Simulation summary

G0W0@ωB97X-D3(BJ)//ωB97X-D3(BJ) run on gaseous RuCl(OH), name: chloro(hydroxo)ruthenium (remark: not checked against measurements) finished: binding energy of the occupied level numbered 7 from the HOMO, degenerate sets counted once = 11.8 eV, binding energy of the occupied level numbered 8 from the HOMO, degenerate sets counted once = 11.9 eV, binding energy of the occupied level numbered 9 from the HOMO, degenerate sets counted once = 12.0 eV, binding energy of the occupied level numbered 10 from the HOMO, degenerate sets counted once = 12.5 eV, binding energy of the occupied level numbered 11 from the HOMO, degenerate sets counted once = 12.9 eV, binding energy of the occupied level numbered 12 from the HOMO, degenerate sets counted once = 13.0 eV
G0W0@ωB97X-D3(BJ)//ωB97X-D3(BJ) run on gaseous As(NMe2)3, name: tris(dimethylamino)arsine finished: binding energy of the occupied level numbered 7 from the HOMO, degenerate sets counted once = 12.8 eV, binding energy of the occupied level numbered 8 from the HOMO, degenerate sets counted once = 13.1 eV, binding energy of the occupied level numbered 9 from the HOMO, degenerate sets counted once = 13.6 eV, binding energy of the occupied level numbered 10 from the HOMO, degenerate sets counted once = 13.9 eV, binding energy of the occupied level numbered 11 from the HOMO, degenerate sets counted once = 14.2 eV, binding energy of the occupied level numbered 12 from the HOMO, degenerate sets counted once = 14.5 eV
G0W0@ωB97X-D3(BJ)//ωB97X-D3(BJ) run on gaseous TaO2, name: tantalum dioxide (remark: not checked against measurements) finished: binding energy of the occupied level numbered 7 from the HOMO, degenerate sets counted once = 13.2 eV, binding energy of the occupied level numbered 8 from the HOMO, degenerate sets counted once = 27.3 eV
G0W0@ωB97X-D3(BJ)//ωB97X-D3(BJ) run on gaseous Mo(OH)4, name: tetrahydroxomolybdenum (remark: not checked against measurements) finished: binding energy of the occupied level numbered 7 from the HOMO, degenerate sets counted once = 13.1 eV, binding energy of the occupied level numbered 8 from the HOMO, degenerate sets counted once = 13.3 eV, binding energy of the occupied level numbered 9 from the HOMO, degenerate sets counted once = 13.7 eV, binding energy of the occupied level numbered 10 from the HOMO, degenerate sets counted once = 16.1 eV, binding energy of the occupied level numbered 11 from the HOMO, degenerate sets counted once = 16.8 eV, binding energy of the occupied level numbered 12 from the HOMO, degenerate sets counted once = 17.1 eV
G0W0@ωB97X-D3(BJ)//ωB97X-D3(BJ) run on gaseous Cu(O2CH)2, name: bis(formato)copper (remark: not checked against measurements) finished: binding energy of the occupied level numbered 7 from the HOMO, degenerate sets counted once = 12.5 eV, binding energy of the occupied level numbered 8 from the HOMO, degenerate sets counted once = 12.5 eV, binding energy of the occupied level numbered 9 from the HOMO, degenerate sets counted once = 12.6 eV, binding energy of the occupied level numbered 10 from the HOMO, degenerate sets counted once = 13.0 eV, binding energy of the occupied level numbered 11 from the HOMO, degenerate sets counted once = 13.0 eV, binding energy of the occupied level numbered 12 from the HOMO, degenerate sets counted once = 13.7 eV
G0W0@ωB97X-D3(BJ)//ωB97X-D3(BJ) run on gaseous Pd(allyl)(NH2), name: (allyl)(amido)palladium (remark: not checked against measurements) finished: binding energy of the occupied level numbered 7 from the HOMO, degenerate sets counted once = 13.1 eV, binding energy of the occupied level numbered 8 from the HOMO, degenerate sets counted once = 13.9 eV, binding energy of the occupied level numbered 9 from the HOMO, degenerate sets counted once = 14.3 eV, binding energy of the occupied level numbered 10 from the HOMO, degenerate sets counted once = 15.0 eV, binding energy of the occupied level numbered 11 from the HOMO, degenerate sets counted once = 15.4 eV, binding energy of the occupied level numbered 12 from the HOMO, degenerate sets counted once = 17.0 eV